Simulation summary

Within SevenNet-l3i5 (machine-learned potential), an InAlNSb(112̄0) slab in P3m1, No. 156 (film 3.9 angstroms in thickness) is found to have a surface energy of 0.19 J m-2.
Within r2SCAN, a (100)-oriented surface of Pt-Cu compound PtCu₅ in C2/m, No. 12 (film 15.7 angstroms in thickness) is found to have a surface energy of 1.72 J m-2.
Within LDA, a (100)-oriented surface of Ag-Ni-Sn compound Ag₂NiSn in P4/nmm, No. 129 (film 4.2 angstroms in thickness) (remark: doubtful: it includes the strain energy of another functional's geometry) is found to have a surface energy of 1.25 J m-2.
Within PET-OMat-S (machine-learned potential), a (100)-oriented surface of Ir-Ga compound IrGa₃ in P4₂/mnm, No. 136 (film 9.7 angstroms in thickness) is found to have a surface energy of 1.34 J m-2.